Calculations on the gas-phase reaction Mo(NtBu)2(NMe2)2 + NH3 → Mo(NtBu)2(NH2)(NMe2) + HNMe2 with ωB97M(2)//PBE0-D3(BJ) (remark: not checked against measurements; the barrier from the reactants' complex may be much higher) yield a single-step enthalpy of the transition state relative to separated reactants at 298 K of 45.1 kJ mol⁻¹.

With PBE0-D3(BJ)//ωB97X-D3(BJ), we obtain for the gas-phase addition of CH$_3$OH to CrO$_2$Cl$_2$ to form CrO(CH$_3$O)(OH)Cl$_2$ (remark: not checked against measurements) an activation enthalpy ΔH‡ at 298 K for the singlet pathway from isolated reactants of 118.0 kJ mol⁻¹.